DFT results

Q: What does revTPSS give for trigonal SrHgAsH (P3m1)?
A: The hole conductivity effective mass (directional harmonic mean) is 0.350 m₀.

Q: What does MN15-L give for tetragonal AuInS2 (P42/m)?
A: The hole conductivity effective mass (directional harmonic mean) is 1.003 m₀.

Q: What does r2SCAN meta-GGA give for Cd2ThS4 (Cmmm)?
A: The hole conductivity effective mass (directional harmonic mean) is 0.514 m₀.

Q: What does r2SCAN+rVV10 give for InSeO3F (P21/m)?
A: The hole conductivity effective mass (directional harmonic mean) is 1.424 m₀.

Task: estimate the r2SCAN meta-GGA result for rhombohedral In7P6As (R3m).
Answer: hole conductivity effective mass (directional harmonic mean) 0.181 m₀

Q: What does GGA-PBEsol give for CaBeZn2S4 (P3m1)?
A: The hole conductivity effective mass (directional harmonic mean) is 0.718 m₀.

Task: estimate the EV93 result for rhombohedral CaLa2SiO6 (R-3).
Answer: hole conductivity effective mass (directional harmonic mean) 1.577 m₀

Task: estimate the MS2 result for Na2LaBiS4 (P2/m).
Answer: hole conductivity effective mass (directional harmonic mean) 0.575 m₀